CeNi2Sn2 (space group I4/mmm) was studied in DFT (r2SCAN), where its Re(ε) at 633 nm equals 0.15.
Within hybrid DFT (HSE06), a disordered solid solution of Zn0.65Cd0.35SnAs2 (space group I-42d) is found to have a computed band gap including spin-orbit coupling of 0.49 eV and a computed Eg bowing factor of 0.11 eV.
Pd6Ag5Sn (space group P2/m) was studied in DFT (r2SCAN), where its hull distance equals 19 meV atom⁻¹.
Within DFT (r2SCAN), CrGaRh6 (space group P4/mmm) is found to have a Néel point of 199 K, a mean-field transition temperature TMF of 267 K, a paramagnetic Curie–Weiss temperature of 191 K, a spin-wave bandwidth of 131 meV, a speed of the fastest magnons of 13 km s⁻¹ and a magnon velocity (minimum) of 10 km s⁻¹.
Within r²SCAN shifted to the HSE06 gap, AmFr2O4 (space group I4/mmm) is found to have a direct absorption coefficient at 589 nm of 3.1 per μm.
Interstitial strontium in CaSiSr (space group Pnma) (under the most favorable growth conditions for the defect) was studied in r²SCAN with HSE06 band edges (remark: further charges may be stable), where its defect formation energy E^f for a mid-gap Fermi level equals 2.18 eV.
Cs2Cu2Te3 (space group P-1) was studied in r²SCAN+rVV10 shifted to the HSE06 gap, where its direct absorption coefficient at 589 nm equals 17 per μm.
Within DFT (r2SCAN), GaIr2La2 (space group Immm) is found to have a modulus of the iridium nuclear quadrupole coupling e²Qq/h of 716 MHz and a maximum iridium nuclear quadrupole resonance (NQR) frequency of 386 MHz.
Within DFT (r2SCAN), Nb4PtTa (space group P2_1/m) is found to have a ηQ(Ta) of 0.28, a zz component of the Pt electric-field-gradient tensor in its principal axis system of 3.61 ×10²¹ V/m² and a ηQ(Pt) of 0.28.
Within DFT (r2SCAN), ordered BeSe0.5S0.5 (space group I-42d) (remark: signs depend on the cell's orientation) is found to have a r63 of -0.29 pm/V and a r41 of -0.29 pm/V.
SbSeS glass (atomic ratio Sb:Se:S = 19:47:34) was studied in DFT (r2SCAN), where its static dielectric constant equals 9.885.
Within r²SCAN with HSE06 band edges, a substitutional vanadium impurity at the niobium site in scheelite lanthanum niobate (remark: further charges may be stable) is found to have a 0–0 transition energy for hole capture starting from charge state -1 of 4.29 eV, a classical barrier for nonradiative hole capture in charge state -1 of 2.52 eV and a peak photon energy emitted if hole capture by the -1 charge state is radiative of 3.25 eV.
Er2Au2In (space group P4/mbm) was studied in DFT (r2SCAN), where its first (lowest) plasmon energy equals 11.77 eV.
CoP2Zr3 (space group P2_1/m) was studied in DFT (r2SCAN), where its hull distance equals 0.0 meV atom⁻¹, its cohesive energy of the solid equals 5.95 eV per atom, its N(EF) equals 0.46 per eV per atom, its unrenormalised electronic heat capacity coefficient equals 6.42 mJ/(mol K²) and its theoretical density equals 6.53 g/cm3.
Within r²SCAN+rVV10, the SiO2(100) [I-42d]/orthorhombic SrV2O6(001) interface is found to have an ideal work of separation of 0.91 J m⁻² and a dipole-induced potential shift at the interface of 0.63 eV.
Within r²SCAN + SOC, ordered Hf0.2Zr0.8Co (space group P4/mmm) is found to have an orbital magnetic moment of hafnium with spins along c of -0.020 Bohr magnetons and an orbital magnetic moment of hafnium with spins along the a axis of -0.014 Bohr magnetons.
Within HSE06 + SOC, an AlN/Al0.6875In0.3125N heterostructure, pseudomorphic on GaN(0001) (remark: this method failed a lab check: barrier for holes) is found to have a band offset VBM(AlN) − VBM(In0.3125Al0.6875N) of -0.271 eV.
Within DFT (r2SCAN), HfIrY (space group Pnma) is found to have a zz component of the Ir electric-field-gradient tensor in its principal axis system of 29.6 ×10²¹ V/m², a ηQ(Ir) of 0.49, a modulus of the iridium nuclear quadrupole coupling e²Qq/h of 584 MHz and a maximum iridium nuclear quadrupole resonance (NQR) frequency of 303 MHz.
Within hybrid DFT (HSE06), Br6CsErPb (space group P312) (remark: 4f levels left out) is found to have a computed band gap including spin-orbit coupling of 3.94 eV and a computed minimum direct band gap with spin-orbit coupling of 3.94 eV.
N on Al's site in YAl3N4 (space group Cm) (site 2a at 0.75 0 0.41, in the growth that favours it most) was studied in r²SCAN with HSE06 band edges, where its formation energy at the VBM for charge state +2 equals 3.05 eV.
Within r²SCAN + SOC, MgMnP (space group P4/nmm) is found to have a MAE per unit volume of 0.20 MJ/m³ and a magneto-crystalline anisotropy energy E_MCA of 0.059 meV per magnetic atom.
A substitutional nitrogen impurity at the oxygen site in In2O3 glass was studied in hybrid DFT (HSE06) (remark: this method missed its lab check; a learned potential made the glass), where its SD of vertical charge transition level from E_VBM across defect sites (q: 0 → +1) equals 0.21 eV and its SD of vertical charge transition level from E_VBM across defect sites (q: -1 → 0) equals 0.22 eV.
Within r²SCAN+rVV10, R3m Sb2TeSe2(0001) on I4/mmm Ba2SnO4(001) is found to have a dipole-induced potential shift at the interface of 0.58 eV.
Gd2O2(CN2) (space group P-3m1) was studied in r²SCAN + SOC, where its orbital magnetic moment of gadolinium with spins along the a axis equals 0.015 Bohr magnetons and its orbital moment μL of Gd for spins parallel to [0.50 1 0.83] equals 0.015 Bohr magnetons.